{"formula": "tetragonal (P42/nmc) Hf0.5Zr0.5O2 with Ga on 3.12% of the cation sites and Ta on 3.12% of the cation sites", "case": "stress-free, one quasi-random Hf15Zr15GaTaO64 cell", "xc": "HSE06 on r2SCAN+rVV10 geometries", "remark": "not checked against measurements", "calculated energy gap (counting any defect levels) [eV]": 5.60}
{"formula": "wurtzite GaN in which Ca replaces 12.5% of the cations and 4.17% of the N sites are left vacant for charge compensation", "case": "zero pressure, one Ga42Ca6N46 SQS", "xc": "HSE06 on r2SCAN+rVV10 geometries", "remark": "this method missed its lab check", "calculated energy gap (counting any defect levels) [eV]": 1.26}
{"formula": "antipolar Pbca phase of HfO2 with Al substituted on 6.25% of the cation sites and 1.56% of the O sites vacant for charge compensation", "case": "-2% biaxial strain relative to the polar phase's (111) plane, lowest-energy orientation for this phase, one Hf30Al2O63 SQS cell", "xc": "HSE06 on r2SCAN+rVV10 geometries", "remark": "not checked against measurements", "calculated energy gap (counting any defect levels) [eV]": 5.19}
{"formula": "Ca-Zr co-doped h-BN-like GaN (4.17% Ca, 4.17% Zr of cation sites), constrained to be planar", "case": "zero pressure, one Ga44Ca2Zr2N48 SQS", "xc": "HSE06 on r2SCAN+rVV10 geometries", "remark": "this method missed its lab check", "calculated energy gap (counting any defect levels) [eV]": 2.61}
{"formula": "tetragonal P42/nmc Hf0.5Zr0.5O2 with Lu substituting 6.25% of the cation sites and charge-compensating vacancies on 1.56% of the O sites", "case": "+2% biaxial strain relative to the polar phase's (111) plane, lowest-energy orientation for this phase, one Hf15Zr15Lu2O63 SQS cell", "xc": "HSE06 on r2SCAN+rVV10 geometries", "remark": "not checked against measurements; the tetragonal cell is distorted, and is tetragonal only on average", "calculated energy gap (counting any defect levels) [eV]": 5.60}
{"formula": "180° DW parallel to (10-10) in R3c LiNbO3", "case": "X DW, +1% biaxial strain ⊥ P_s", "xc": "HSE06 on r2SCAN+rVV10 geometries", "remark": "not checked against measurements", "calculated energy gap (of a single domain, on the supercell's k-mesh) [eV]": 5.00, "calculated energy gap (with the walls, on the supercell's k-mesh) [eV]": 4.14, "valence band edge relative to the single-domain value [eV]": 0.19, "ΔE_CBM (vs. single domain) [eV]": -0.67}
{"formula": "antipolar orthorhombic (Pbca) Hf0.5Zr0.5O2 with Gd on 3.12% of the cation sites, Sc on 3.12% of the cation sites and compensating vacancies on 1.56% of the O sites", "case": "stress-free, one quasi-random Hf15Zr15GdScO63 cell", "xc": "HSE06 on r2SCAN+rVV10 geometries", "remark": "not checked against measurements; 4f levels left out", "calculated energy gap (counting any defect levels) [eV]": 5.05}
{"formula": "NaCl-type MgO with 4 Be substituted for Mg per 16 formula units", "case": "single SQS, (001) film under -2% biaxial strain, space group P1", "xc": "DD-PBE0 on r2SCAN+rVV10 geometries", "remark": "not checked against measurements", "calculated energy gap [eV]": 8.08}
{"formula": "polar orthorhombic HfO2 (space group Pca2_1) with 3.12% of the cations replaced by La and 3.12% by Nb", "case": "zero pressure, one Hf30LaNbO64 SQS", "xc": "LDA", "remark": "not checked against measurements", "calculated energy gap (counting any defect levels) [eV]": 3.09}
{"formula": "vacancy-compensated Y-doped Pca2₁ Hf0.5Zr0.5O2, Y on 6.25% of cation sites and vacancies on 1.56% of O sites", "case": "(111) film, -1% epitaxial strain, one Hf15Zr15Y2O63 SQS supercell", "xc": "HSE06 on r2SCAN+rVV10 geometries", "remark": "not checked against measurements", "calculated energy gap (counting any defect levels) [eV]": 4.89}
{"formula": "WSe2 (3 ML, layer sequence AbA BcB CbC)", "case": "atomic planes listed from the bottom, A/B/C for anions and a/b/c for cations", "xc": "optB86b-vdW", "remark": "not checked against measurements", "calculated energy gap [eV]": 1.18}
{"formula": "antipolar orthorhombic (Pbca) HfO2 with Ta on 12.5% of the cation sites and compensating vacancies on 3.12% of the cation sites", "case": "stress-free, one quasi-random Hf27Ta4O64 cell", "xc": "HSE06 on r2SCAN+rVV10 geometries", "remark": "not checked against measurements", "calculated energy gap (counting any defect levels) [eV]": 5.07}
{"formula": "vacancy-compensated Ba-doped Pca2₁ HfO2, Ba on 9.38% of cation sites and vacancies on 4.69% of O sites", "case": "fully relaxed, one Hf29Ba3O61 SQS, uniform switching through the tetragonal P4_2/nmc structure", "xc": "HSE06 on r2SCAN+rVV10 geometries", "remark": "a more distorted form of the stress-free polar phase is lower; the tetragonal structure is no minimum here, so the path may pass by others", "calculated energy gap (at the transition state) [eV]": 4.85}
{"formula": "In-doped layered hexagonal AlN (8.33% of cation sites, layers held flat)", "case": "epitaxial constraint: wurtzite-phase (0001), biaxial strain +2%, single quasirandom configuration, Al44In4N48", "xc": "HSE06 on r2SCAN+rVV10 geometries", "remark": "this method missed its lab check", "calculated energy gap (counting any defect levels) [eV]": 4.13}
{"formula": "4-formula-unit SrTiO3 perovskite supercell with 1 La substituted for Sr and 1 Al for Ti", "case": "lowest-energy config. found, (001) film, ε_biaxial = 0%, SG P1", "xc": "HSE06 on r2SCAN+rVV10 geometries", "remark": "not checked against measurements; for one orientation of the dopants", "calculated energy gap [eV]": 3.49}
{"formula": "polar orthorhombic (Pca21) ZrO2 with Mo on 12.5% of the cation sites and compensating vacancies on 6.25% of the cation sites", "case": "stress-free, one quasi-random Zr26Mo4O64 cell, uniform polarization reversal through the tetragonal structure", "xc": "HSE06 on r2SCAN+rVV10 geometries", "remark": "the tetragonal structure is distorted", "calculated energy gap (at the transition state) [eV]": 2.47}
{"formula": "N-substituted o-ZrO2 (Pca2₁, polar) with N on 3.12% of anion sites and compensating vacancies on 1.56% of O sites", "case": "film orientation: (111), biaxial strain: -2%, cell: Zr32O61N2", "xc": "HSE06 on r2SCAN+rVV10 geometries", "remark": "not checked against measurements", "calculated energy gap (counting any defect levels) [eV]": 4.75}
{"formula": "vacancy-compensated Sc-doped Pca2₁ ZrO2, Sc on 6.25% of cation sites and vacancies on 1.56% of O sites", "case": "(001) film, 0% epitaxial strain, one Zr30Sc2O63 SQS supercell", "xc": "r2SCAN+rVV10", "remark": "not checked against measurements", "calculated energy gap (counting any defect levels) [eV]": 3.79}
{"formula": "wurtzite Al0.75Sc0.25N with Ga on 16.7% of the cation sites", "case": "(0001) film at 0% biaxial strain, one quasi-random Al28Sc12Ga8N48 cell, uniform polarization reversal through the layered hexagonal structure", "xc": "HSE06 on r2SCAN+rVV10 geometries", "calculated energy gap (at the transition state) [eV]": 3.02}
{"formula": "polar orthorhombic (Pca21) ZrO2 with Bi on 18.8% of the cation sites and compensating vacancies on 4.69% of the O sites", "case": "stress-free, one quasi-random Zr26Bi6O61 cell, lowest unconstrained path found for polarization reversal in 32 formula units", "xc": "HSE06 on r2SCAN+rVV10 geometries", "remark": "a more distorted form of the stress-free polar phase is lower", "calculated energy gap (at the transition state) [eV]": 3.33}
{"formula": "zb-AlN:Cr with Cr on 8.33% of cation sites", "case": "zero pressure, one Al44Cr4N48 SQS", "xc": "r²SCAN", "remark": "the same calculation in HSE06 missed its lab check", "calculated energy gap (counting any defect levels) [eV]": 0.29}
{"formula": "polar orthorhombic (Pca21) Hf0.5Zr0.5O2 with uncompensated vacancies on 3.12% of the O sites", "case": "stress-free, one quasi-random Hf16Zr16O62 cell, uniform polarization reversal with the polar and spacer layers swapping roles", "xc": "HSE06 on r2SCAN+rVV10 geometries", "calculated energy gap (at the transition state) [eV]": 2.02}
{"formula": "zb-AlN:In with In on 4.17% of cation sites", "case": "zero pressure, one Al46In2N48 SQS", "xc": "LDA", "remark": "the same calculation in HSE06 missed its lab check", "calculated energy gap (counting any defect levels) [eV]": 3.22}
{"formula": "anatase phase of TiO2", "case": "(112) epitaxial film at a biaxial misfit strain of -3%, C2/c phase", "xc": "DD-PBE0 on r2SCAN+rVV10 geometries", "remark": "not checked against measurements", "calculated energy gap [eV]": 3.45}
{"formula": "90° ferroelectric domain wall lying in the (011) plane of Pca2_1 Hf0.5Zr0.5O2 in the head-to-tail configuration", "case": "a twin that exchanges b and c, by the operation (-a,c,b), cations ordered in planes that alternate along a", "xc": "r2SCAN+rVV10", "remark": "not checked against measurements", "calculated energy gap (of a single domain, on the supercell's k-mesh) [eV]": 4.59, "calculated energy gap (with the walls, on the supercell's k-mesh) [eV]": 4.19, "valence band edge relative to the single-domain value [eV]": 0.09, "ΔE_CBM (vs. single domain) [eV]": -0.31, "size of the potential step across the wall [eV]": 0.35}
{"formula": "vacancy-compensated Sr-doped Pca2₁ Hf0.5Zr0.5O2, Sr on 3.12% of cation sites and vacancies on 1.56% of O sites", "case": "(001) film, +1% epitaxial strain, one Zr16Hf15SrO63 SQS supercell", "xc": "LDA", "remark": "not checked against measurements", "calculated energy gap (counting any defect levels) [eV]": 3.52}
{"formula": "tetragonal (P42/nmc) Hf0.5Zr0.5O2 co-doped with Al on 3.12% and Y on 3.12% of the cation sites, with compensating vacancies on 1.56% of the O sites", "case": "zero pressure, one Hf15Zr15AlYO63 SQS", "xc": "HSE06 on r2SCAN+rVV10 geometries", "remark": "not checked against measurements", "calculated energy gap (counting any defect levels) [eV]": 5.75}
{"formula": "wurtzite-structure ZnO with 66.7% of its cation sites occupied by Mg", "case": "(0001) film, 0% epitaxial strain, one Mg32Zn16O48 SQS supercell", "xc": "LDA", "remark": "the same calculation in HSE06 missed its lab check", "calculated energy gap (counting any defect levels) [eV]": 2.44}
{"formula": "vacancy-compensated Sm-doped Pca2₁ Hf0.5Zr0.5O2, Sm on 18.8% of cation sites and vacancies on 4.69% of O sites", "case": "zero pressure, one Hf13Zr13Sm6O61 SQS", "xc": "HSE06 on r2SCAN+rVV10 geometries", "remark": "not checked against measurements; the polar phase is strongly distorted; a more distorted form of the stress-free polar phase is lower; 4f levels left out", "calculated energy gap (counting any defect levels) [eV]": 5.29}
{"formula": "zinc-blende-type AlN alloyed with Mg and Ti at cation fractions of 12.5% and 12.5%, respectively", "case": "zero pressure, one Al36Mg6Ti6N48 SQS", "xc": "r²SCAN", "remark": "the same calculation in HSE06 missed its lab check", "calculated energy gap (counting any defect levels) [eV]": 2.20}
{"formula": "Ga/Ta-codoped ZrO2 in the antipolar Pbca phase, 3.12 cation% Ga and 3.12 cation% Ta", "case": "zero pressure, one Zr30GaTaO64 SQS", "xc": "LDA", "remark": "not checked against measurements", "calculated energy gap (counting any defect levels) [eV]": 3.55}
{"formula": "polar orthorhombic (Pca21) ZrO2 with La on 6.25% of the cation sites and Ta on 6.25% of the cation sites", "case": "stress-free, one quasi-random Zr28La2Ta2O64 cell", "xc": "PBEsol", "remark": "not checked against measurements", "calculated energy gap (counting any defect levels) [eV]": 3.60}